RPBE//rev-vdW-DF2 predicts that the decomposition TiCl₃* → TiCl₂* + Cl* over Al-terminated γ-TiAl(110) (remark: this method puts whole depositions too far uphill; may include the slab's own magnetism) has a reaction energy with each species adsorbed separately of 0.25 eV. harmonic transition-state theory on r2SCAN+rVV10//rev-vdW-DF2 predicts that the reaction CHNH* → CH* + NH* on Si-terminated tetragonal MoSi2(112) (remark: the same calculation in rev-vdW-DF2 missed its lab check on barriers; the surface itself rearranges) has a log10 k_b (s⁻¹ per site, unit coverages) at 300 °C of -5.4.